With r2SCAN-D4/SMD//B3LYP-D4, we obtain for aqueous-phase scission of the zirconium–oxygen bond in Zr(OH)3-OZr(OH)3 (a molecular model for ZrO2) by H3PO4 (no further explicit waters, etchant at 1 mol/L, a path on which the metal first binds the new group) (remark: this method missed its lab check; the metal has fewer neighbors than in many solids, so may react far more easily than its film; the metal may hold too few waters; ωB97M-V's barriers on metals are below measured ones; forms with a further bridge, which can be much lower, were left out) a free energy of activation ΔG_act (25 °C, max. rise from reactants or any prior minimum, even off-path) of 54.8 kJ mol⁻¹ and a log10(k_Eyring/s⁻¹) per bond at 25 °C with 1 mol/L etchant of 3.2. Calculations on the Ge-O bond-breaking reaction in wet etching of Ge silicate by aqueous H3PO4 (cluster model GeF3-OSi(OH)3) (1 M etchant, 3 more waters treated explicitly, associative channel) with LC-ωPBE-D3(BJ)/SMD//B3LYP-D4 (remark: this method missed its lab check) yield a largest free energy barrier at 25 °C measured from the reactants or any preceding minimum of 55.0 kJ mol⁻¹ and a log10(k_Eyring/s⁻¹) per bond at 25 °C with 1 mol/L etchant of 3.2. Calculations on the aqueous oxidation of the Si-H bond of SiH3-H by ClO⁻ (3 further explicit waters, etchant at 1 mol/L, multistep oxidation) with LC-ωPBE-D3(BJ)/SMD//B3LYP-D4 (remark: this method missed its lab check; only the oxidant's O transfer was searched, and its Cl transfer may be much faster) yield a largest free energy barrier at 25 °C measured from the reactants or any preceding minimum of 119.0 kJ mol⁻¹ and a log10(k_Eyring/s⁻¹) per bond at 25 °C with 1 mol/L etchant of -8.1. With ωB97M-V/SMD//B3LYP-D4, we obtain for aqueous-phase scission of the zirconium–oxygen bond in Zr(OH)F2-OZr(OH)3 (a molecular model for ZrO2) by HCl (3 additional H2O treated explicitly, pre-associated etchant at 1 mol dm⁻³, initial addition of the new group to the metal as an alternative to the lowest route found) (remark: this method missed its lab check; the metal has fewer neighbors than in many solids, so may react far more easily than its film; the metal may hold too few waters; ωB97M-V's barriers on metals are below measured ones; forms with a further bridge, which can be much lower, were left out) a largest free energy barrier at 25 °C measured from the reactants or any preceding minimum of 69.6 kJ mol⁻¹. With r2SCAN-D4/SMD//B3LYP-D4, we obtain for the attack of aqueous F⁻, accompanied by NH4⁺, that breaks the Si–Si bond of the Si cluster model Si(SiH3)3-SiH3 (3 extra explicit H2O, [preassociated etchant] = 1 M, direct route, no adduct) (remark: this method missed its lab check) a largest free energy barrier at 25 °C measured from the reactants or any preceding minimum of 142.6 kJ mol⁻¹ and a base-10 logarithm of the per-bond Eyring rate in s⁻¹ at 25 °C and a pre-associated etchant concentration of 1 mol L⁻¹ of -12.2. Calculations on the aqueous Si-O bond cleavage by H3PO4 in the silylated oxide or low-k film cluster model Si(OH)3-OSi(CH3)3 (1 M etchant, 3 more waters treated explicitly, associative channel) with LC-ωPBE-D3(BJ)/SMD//B3LYP-D4 (remark: this method missed its lab check) yield a largest free energy barrier at 25 °C measured from the reactants or any preceding minimum of 73.5 kJ mol⁻¹ and a log10(k_Eyring/s⁻¹) per bond at 25 °C with 1 mol/L etchant of -0.1. With DLPNO-CCSD(T)/CBS//B3LYP-D4 plus ωB97M-V/SMD solvation, we obtain for the aqueous cleavage of the Si-O bond of SiF3-OSiH3 (a cluster model of SiO2) by OH⁻ (1 further explicit water, etchant at 1 mol/L, associative path) (remark: this method missed its lab check; with so few waters the barrier may be far off) a largest free energy barrier at 25 °C measured from the reactants or any preceding minimum of 84.3 kJ mol⁻¹ and a log10(k_Eyring/s⁻¹) per bond at 25 °C with 1 mol/L etchant of -2.0. Calculations on the aqueous cleavage of the Ge-Si bond of GeH(OH)2-SiH3 (a cluster model of SiGe) by OH⁻ with N(CH3)4⁺ (3 further explicit waters, etchant at 1 mol/L, its parts already together, associative path) with ωB97M-V/C-PCM//B3LYP-D4 (remark: this method missed its lab check; ωB97M-V's barriers for Ge and SiGe are far above those from measured etch rates) yield a largest free energy barrier at 25 °C measured from the reactants or any preceding minimum of 58.0 kJ mol⁻¹ and a base-10 logarithm of the per-bond Eyring rate in s⁻¹ at 25 °C and a pre-associated etchant concentration of 1 mol L⁻¹ of 2.6. Calculations on aqueous-phase scission of the indium–arsenic bond in In(OH)2(H2O)-AsH2 (a molecular model for InAs) by HF (no further explicit waters, etchant at 1 mol/L, an alternative to the lowest path found, a path on which the metal first binds the new group) with ωB97M-V/SMD//B3LYP-D4 (remark: this method missed its lab check; the metal has fewer neighbors than in many solids, so may react far more easily than its film; the metal may hold too few waters; ωB97M-V's barriers on metals are below measured ones) yield a largest free energy barrier at 25 °C measured from the reactants or any preceding minimum of 119.7 kJ mol⁻¹. With ωB97M-V/C-PCM//B3LYP-D4, we obtain for the aqueous cleavage of the B-N bond of B(NH2)2-NHB(NH2)2 (a cluster model of boron nitride) by HF2⁻ (3 further explicit waters, etchant at 1 mol/L, associative path) (remark: this method missed its lab check) a largest free energy barrier at 25 °C measured from the reactants or any preceding minimum of 78.1 kJ mol⁻¹ and a log10(k_Eyring/s⁻¹) per bond at 25 °C with 1 mol/L etchant of -0.9. Calculations on the cleavage of the Si–Ge bond by aqueous F⁻ in the SiH2F-GeH3 cluster model of SiGe (1 M etchant, 3 more waters treated explicitly, associative channel) with r2SCAN-D4/SMD//B3LYP-D4 (remark: this method missed its lab check; ωB97M-V's barriers for Ge and SiGe are far above those from measured etch rates) yield a largest free energy barrier at 25 °C measured from the reactants or any preceding minimum of 33.2 kJ mol⁻¹ and a log10(k_Eyring/s⁻¹) per bond at 25 °C with 1 mol/L etchant of 7.0. With ωB97M-V/SMD//B3LYP-D4, we obtain for the cleavage of the Si–Ge bond by aqueous F⁻ in the SiF3-Ge(GeH3)3 cluster model of SiGe (1 M etchant, 3 more waters treated explicitly, associative channel) (remark: this method missed its lab check; rough, as its top isn't a saddle; ωB97M-V's barriers for Ge and SiGe are far above those from measured etch rates) a largest free energy barrier at 25 °C measured from the reactants or any preceding minimum of 31.3 kJ mol⁻¹, a log10(k_Eyring/s⁻¹) per bond at 25 °C with 1 mol/L etchant of 7.3 and a log_10 of the per-bond second-order Eyring rate constant (M⁻¹ s⁻¹) at 25 °C in the dilute limit of 7.3.